Computed values

Sn2P2Se6 (space group P2_1/c) by r2SCAN+rVV10 → electron effective mass in the lightest direction 0.26 m0, heaviest principal electron mass 2.03 m0, energy separation to the next conduction band at the CBM 0.77 eV, smallest vertical gap to the next band up among states near the conduction band edge 0.43 eV, energy of the lowest opposite-spin conduction state above the conduction band minimum 0.00 eV, hole effective mass in the lightest direction 0.53 m0